## Mg on Ga's site with added H near the interface of amorphous SiO2 on amorphous InGaZnO4 (model 2), 3.9 Å into the amorphous InGaZnO4 from interface 1
r²SCAN results
remark: one site in one model; not checked against measurements
H binding energy at fixed charge state q = +1 (free-atom reference, positive = bound): 3.78 eV
H binding energy at fixed charge state q = 0 (free-atom reference, positive = bound): 4.63 eV
detachment energy of hydrogen as a free atom when the Fermi level lies at the valence band edge of amorphous InGaZnO4: 4.24 eV
binding energy with respect to atomic H (positive = exothermic binding) at EF = EV + Eg/2 of amorphous InGaZnO4: 4.29 eV
dissociation energy for release of a free H atom, EF = E_CBM of a-InGaZnO4: 3.53 eV

## C on Si's site with added H near the interface of SiO2 on Si(001), 3.8 Å into the Si from interface 1
HSE06 results
remark: one site in one model; not checked against measurements
H binding energy at fixed charge state q = 0 (free-atom reference, positive = bound): 1.92 eV
H binding energy with respect to the isolated atom, Fermi energy at the valence-band edge of Si (positive if binding is favourable): 1.92 eV
BE relative to gas-phase atomic H (EF = (EC + EV)/2 of Si, positive = favorable binding): 1.92 eV
dissociation energy to release a free H atom with the Fermi level at the CBM of Si (positive if bound): 2.03 eV

## V_O with added H near the a-Al2O3/a-In3GaZn2O8 interface, 2.6 Å from interface 1 on the amorphous In3GaZn2O8 side
r²SCAN results
remark: one site in one model; the defect moves or rebonds away from this site; a lower structure may be missing; the passivant doesn't stay bonded at the defect; not checked against measurements
H binding energy at fixed charge state q = +2 (free-atom reference, positive = bound): 2.57 eV

## Al on Ga's site with added H near the interface of amorphous Al2O3 on amorphous InGaZnO4, 6.3 Å into the amorphous InGaZnO4 from interface 1
r²SCAN results
remark: one site in one model; includes a wider rearrangement of the stack; not checked against measurements
detachment energy of hydrogen as a free atom when the Fermi level lies at the valence band edge of amorphous InGaZnO4: 4.85 eV
binding energy with respect to atomic H (positive = exothermic binding) at EF = EV + Eg/2 of amorphous InGaZnO4: 4.10 eV
dissociation energy for release of a free H atom, EF = E_CBM of a-InGaZnO4: 3.34 eV

## W substituting for Ga, with H added, near the a-Al2O3/a-InGa3Zn2O8 interface, 6.3 Å from interface 1 on the amorphous InGa3Zn2O8 side
HSE06 results
remark: one site in one model; includes a wider rearrangement of the stack; an unsure charge correction; not checked against measurements
H binding energy at fixed charge state q = +3 (free-atom reference, positive = bound): 4.13 eV
detachment energy of hydrogen as a free atom when the Fermi level lies at the valence band edge of amorphous InGa3Zn2O8: 6.58 eV
binding energy with respect to atomic H (positive = exothermic binding) at EF = EV + Eg/2 of amorphous InGa3Zn2O8: 5.15 eV
dissociation energy for release of a free H atom, EF = E_CBM of a-InGa3Zn2O8: 3.49 eV

## Si dangling bond with three C neighbors and an added H atom near the 4H-SiC(11-20)/SiO2 interface, site 0.8 Å into 4H-SiC from slab interface 2
HSE06 results
remark: one site in one model; a lower structure may be missing; this method missed its lab check
H binding energy at fixed charge state q = 0 (free-atom reference, positive = bound): 3.66 eV
E_bind relative to an isolated H atom (Fermi energy at the 4H-SiC VBM, positive for exothermic binding): 1.97 eV
binding energy with respect to free atomic hydrogen for a mid-gap Fermi level in 4H-SiC (positive means favourable): 3.53 eV
binding energy relative to an isolated H atom with the Fermi level at the conduction band minimum of 4H-SiC (positive = bound): 3.46 eV